First-principles data

## fcc Rh Σ9 (221)[1-10] symmetrical tilt grain boundary with Al impurity, one solute atom per 0.87 nm²
r2SCAN results
remark: not checked against measurements; the host has moments that may be an artifact
ΔE_seg,FS from substitutional bulk Rh, minimum-energy site on either fracture surface, negative if bound: -0.39 eV

## OH-covered monoclinic HfO2(-111) (2.3 terminal OH nm⁻², 2.3 bridging OH nm⁻², 2.3 H2O nm⁻²), band of the O-H stretch of hydrogen-bonded OH2 bonded to Hf (3 modes per cell), 1.3 nm² cell
r2SCAN+rVV10 results
bond length averaged over the stretching bonds: 1.012 Å
longitudinal interatomic force constant (Cartesian IFC) of the bond: 29.6 eV/Å²
hydrogen-to-oxygen distance in the hydrogen bond: 1.64 Å

## Mo(110) with a terrace I coverage of 3.6 nm⁻², etch step *MoI2 + *I → MoI3(g) (the Mo is an adatom, and takes I from the terrace), 1.12 nm² cell
RPBE//r2SCAN+rVV10 results
remark: not checked against measurements; another form of the site takes a further ligand with no barrier
energy of reaction to the adsorbed products, desorption energy not included: 0.01 eV

## COH* -> CO* + H* on PtSi(011) with Si termination, in the b < a < c setting
optB88-vdW//rev-vdW-DF2 results
remark: not checked against measurements; the surface itself rearranges
surface reaction energy ΔE, each adsorbate in its own cell: -1.13 eV

## amorphous In-Ga oxide (In:Ga = 1:2), Ga atom (bonded to 4 O at 1.80 to 1.93 Å), defect-free, quenched sample 2
r2SCAN results
remark: such values missed their lab check; a learned potential made the glass
C_Q (e²qQ/h) of ⁷¹Ga: 23.8 MHz
EFG asymmetry parameter η: 0.48

## silicon-I, Se-N pair (Se_Si–N_Si), charge +1, C3v symmetry, local vibrational mode: the only one, 2-fold degenerate
RPBE at r2SCAN's lattice results
harmonic mode frequency ω at a supercell size of 64 sites: 665 1/cm

## amorphous InGaZnO4 (cooled at 270 K/ps), H atom (neighbours Ga at 1.52 Å (which has 3 O); nearest O at 2.22 and 2.57 Å) at interstitial H (charge -1; as H on metal; nearest metals Ga at 1.5 Å, Zn at 2.5 Å, In at 2.6 Å, Zn at 2.9 Å and In at 3.3 Å)
HSE06 on r2SCAN geometries results
remark: such values missed their lab check, which had only other elements; a learned potential made the glass; usually not the lowest form at this charge
²H C_Q: 0.083 MHz
EFG asymmetry parameter η: 0.06

## a regular Al-Sn bond near the interface of amorphous Al2O3 on SnO(001), 0.7 Å into the SnO from interface 1, total charge 0, reaction: Al-Sn + H2 → Al-H + H-Sn
HISS results
remark: one path at one site in one model; the reactants have a lower arrangement; not checked against measurements
forward reaction barrier: 2.67 eV
reaction energy: 2.26 eV

## reaction Ru(EtCp)(dmpd)* → Ru(CH3C(CH)CHC(CH2)CH3)(EtCp)* + H* on Ru(0001) precovered with 10.1 H per nm², 1.59 nm² cell, dmpd: 2,4-dimethylpentadienyl
rev-vdW-DF2 results
remark: the search may have missed a lower arrangement of the layer
transition-state C–H bond length for the bond being broken: 1.43 Å
transition-state imaginary-mode wavenumber with immobile slab atoms, sign dropped: 517 1/cm
net Bader charge of the adsorbate at the transition state: -0.16 e
ZPE difference between transition state and initial state: -0.27 eV

## tetragonal (P42/nmc) Hf0.5Zr0.5O2 with Ti on 6.25% of the cation sites, clamped to the polar phase's (111) plane at +1% biaxial strain, in its own lowest orientation, one quasi-random Hf15Zr15Ti2O64 cell
HSE06 on r2SCAN+rVV10 geometries results
remark: the same calculation in r2SCAN+rVV10 missed its lab check
ΔE vs. polar Pca21 film: 32.2 meV per formula unit

## magnesium solute at the Σ7 CSL symmetric tilt boundary (321)[-111] in fcc copper, one solute atom per 0.96 nm²
RPBE results
remark: only its sign in r2SCAN was checked against measurements
solute-induced change in the work of separation per solute atom in the Rice-Wang model, lowest-energy site on either fracture surface (negative = embrittling): 0.07 eV

## O_i in a-Ga-Zn-O (Ga:Zn = 1:1), at a site where it rests at charge 0 as a peroxide ion, with O bonded to Zn at 1.96 Å, Zn at 1.98 Å, and O bonded to Ga at 1.91 Å, Zn at 2.17 Å
r2SCAN results
remark: a learned potential made the glass; not checked against measurements, and a related check on crystals missed; a single hole may be bound too weakly; one site in one model
E_CBM - E(0/−1): 1.06 eV
E_CBM - E(−1/−2): 1.12 eV
E(0/−1) - E_VBM: 0.86 eV
E(−1/−2) - E_VBM: 0.80 eV

## pristine TiN(100), reaction AlMe3 → AlMe2* + Me* (AlMe3 = trimethylaluminium), 1.16 nm² cell, gas at 10 Pa
transition-state theory on optB88-vdW//r2SCAN+rVV10 results
remark: r2SCAN+rVV10 missed its lab check on sticking probabilities; the product can fall back, so it assumes a further step that takes 1 s; with estimated vibrations
log10 of the net turnover frequency in s⁻¹ at 150 °C, neglecting competing reactions: -12.6
log10 of the net turnover frequency in s⁻¹ at 250 °C, neglecting competing reactions: -10.3
log10 of the net turnover frequency in s⁻¹ at 350 °C, neglecting competing reactions: -9.3
log10 of the net turnover frequency in s⁻¹ at 450 °C, neglecting competing reactions: -10.0

## molybdenum disilicide (I4/mmm), interstitial Li (Li_i) diffusion
r2SCAN results
net atomic charge of Li from Bader analysis, lowest-energy state: 0.72 e
magnetic moment of Li in the lowest-energy state: 0.0 μB
ΔV_rel (ground state): 10.9 Å^3
shortest Li-Si distance in the lowest-energy state: 2.02 Å
shortest Li-Mo distance in the lowest-energy state: 2.53 Å

## amorphous GeO2, reaction Ge-O + HF → Ge-F + H-O of one molecule with one Ge-O bond, at one 1.75 Å bond picked as typical, with the attacked Ge bonded to 4 O, and the leaving O to 2 Ge at an angle of 132° to the bond
transition-state theory on r2SCAN+rVV10 results
remark: not checked against measurements; a learned potential made the glass; other bonds change too; rough, as the saddle's unstable mode wasn't resolved; the attacked bond doesn't fully break; no tunnelling or back reaction
log10 of the attempt frequency in s⁻¹ at 900 °C, including the zero-point energy factor: 11.3

## perovskite SrTiO3 supercell of 4 formula units with 1 Ti replaced by Ga and another 1 by Ta, lowest arrangement found, stress-free, space group P4, pseudocubic axes a ≤ b ≤ c
PBEsol results
remark: the same calculation in r2SCAN+rVV10 missed its lab check; functionals disagree on whether it's polar; the cell is polar, so this may be a frozen ferroelectric's response; omits the quantum motion that keeps real SrTiO3 non-polar
soft phonon frequency for polarization along a: 94 1/cm
soft-mode frequency ω_s in the b direction: 94 1/cm
wavenumber of the soft transverse optical phonon polarised along c: 111 1/cm
relative contribution of the soft mode to the lattice dielectric constant along a: 0.13
ratio of the soft-mode dielectric strength to the ionic permittivity along b: 0.13
relative contribution of the soft mode to the lattice dielectric constant along c: 0.15